Calculated properties

Crystal  Symmetry  Case  Method  Remark  Result
Mn3Ni6InGa2  P-3m1  (10-10) facet, 10.8 Å film  PBE  -  density of states within about 0.2 eV of the Fermi level 0.701 states/eV per atom; spin polarisation near the Fermi level -30.12 %; largest spin moment on one atom 3.730 μB
elemental manganese  Fm-3m  (111) facet, 18.2 Å film  PBEsol  doubtful  density of states within about 0.2 eV of the Fermi level 1.383 states/eV per atom
PdZnAl  -  slab model of the (110) surface, about 8 Å thick  PBEsol  -  density of states within about 0.2 eV of the Fermi level 0.391 states/eV per atom
ordered Cs0.5K0.5  P4/mmm  (110) facet, 12.2 Å film  WC  doubtful  density of states within about 0.2 eV of the Fermi level 0.931 states/eV per atom
fcc nickel  -  (111) facet, 10.0 Å film  LDA  -  density of states within about 0.2 eV of the Fermi level 1.738 states/eV per atom; spin polarisation near the Fermi level -81.10 %; largest spin moment on one atom 0.693 μB
CoAgSn2  Pmn21  (010) surface, 20.7 Å film  r2SCAN  -  density of states within about 0.2 eV of the Fermi level 0.549 states/eV per atom
Cu2Sb  P4/nmm  (100) surface, 10.1 Å film  r2SCAN  -  density of states within about 0.2 eV of the Fermi level 0.285 states/eV per atom
NbFeCoSi  F-43m  -  PBE  -  density of states within about 0.2 eV of the Fermi level 0.303 states/eV per atom; mean Fermi velocity 2.627 10⁵ m/s; spin polarisation near the Fermi level 87.42 %; largest spin moment on one atom 1.103 μB
CoNiB  Fmmm  (110) facet, 5.3 Å film  PBEsol  -  density of states within about 0.2 eV of the Fermi level 1.045 states/eV per atom; spin polarisation near the Fermi level -42.51 %; largest spin moment on one atom 1.042 μB
manganese diselenide  Pa-3  (001) facet, 11.6 Å film  r2SCAN  not the ground state  density of states within about 0.2 eV of the Fermi level 0.380 states/eV per atom; spin polarisation near the Fermi level 26.53 %; largest spin moment on one atom 3.561 μB
ordered Ta0.5Nb0.5  P2_1/m  (100) facet, 5.6 Å film  vdW-DF-C09  -  density of states within about 0.2 eV of the Fermi level 1.239 states/eV per atom
Ta2NbSi6  C222  (001) facet, 6.6 Å film  rev-vdW-DF2  -  density of states within about 0.2 eV of the Fermi level 0.849 states/eV per atom
CoFe  P2/c  (001) facet, 5.7 Å film  r2SCAN  -  density of states within about 0.2 eV of the Fermi level 0.633 states/eV per atom; spin polarisation near the Fermi level -60.36 %; largest spin moment on one atom 3.041 μB
BiSbTe4  C2/m  -  PBEsol  -  density of states within about 0.2 eV of the Fermi level 0.572 states/eV per atom
ordered W0.5Mo0.5Si2  C2/m  (100) facet, 3.9 Å film  optB88-vdW  -  density of states within about 0.2 eV of the Fermi level 1.132 states/eV per atom
zinc-blende TlBi  -  (110) facet, 7.4 Å film  PBE  -  density of states within about 0.2 eV of the Fermi level 0.204 states/eV per atom
Janus PtSSe  -  -  vdW-DF-C09  doubtful  density of states within about 0.2 eV of the Fermi level 0.163 states/eV per atom
PtCoO2  R-3m  (11-20) facet, 7.0 Å film  PBE  -  density of states within about 0.2 eV of the Fermi level 0.544 states/eV per atom
Si3CGe2  I-4m2  -  PBE  doubtful  density of states within about 0.2 eV of the Fermi level 0.077 states/eV per atom
NbW  Cmmm  (100) facet, 4.8 Å film  PBE  -  density of states within about 0.2 eV of the Fermi level 1.368 states/eV per atom
dizirconium silicide  I4/mcm  (101) facet, 8.2 Å film  PBE  -  density of states within about 0.2 eV of the Fermi level 0.876 states/eV per atom
GaHg  P2_13  (001) facet, 11.4 Å film  PBE  -  density of states within about 0.2 eV of the Fermi level 0.318 states/eV per atom
TaSSe  P2_1/m  free-standing 2D crystal, 1 layer  r²SCAN+D3(BJ)  -  density of states within about 0.2 eV of the Fermi level 0.467 states/eV per atom
TiPtSi2  -  slab model of the (010) surface, about 9 Å thick (on the ordered crystal's own axes)  r2SCAN  -  density of states within about 0.2 eV of the Fermi level 0.491 states/eV per atom
vanadium hemicarbide  P-3m1  (10-10) facet, 9.9 Å film  PBE  -  density of states within about 0.2 eV of the Fermi level 0.819 states/eV per atom
WGeSi  Cmcm  (010) facet, 8.1 Å film  PBE  -  density of states within about 0.2 eV of the Fermi level 0.630 states/eV per atom
CuAlSe2  Amm2  -  rev-vdW-DF2  -  density of states within about 0.2 eV of the Fermi level 0.200 states/eV per atom; mean Fermi velocity 8.461 10⁵ m/s
PtPdGeSi  Pmn2_1  (100) facet, 7.2 Å film  PBE  -  density of states within about 0.2 eV of the Fermi level 0.400 states/eV per atom
VMnSi4  C2/m  (100) facet, 11.3 Å film  PBEsol  doubtful  density of states within about 0.2 eV of the Fermi level 0.755 states/eV per atom
MgHg2  C2/m  -  r2SCAN  -  density of states within about 0.2 eV of the Fermi level 0.299 states/eV per atom
WSiC2  P63mc  -  PBE  -  density of states within about 0.2 eV of the Fermi level 0.455 states/eV per atom
IrCoGeSi  P2_1  -  optB88-vdW  -  density of states within about 0.2 eV of the Fermi level 0.352 states/eV per atom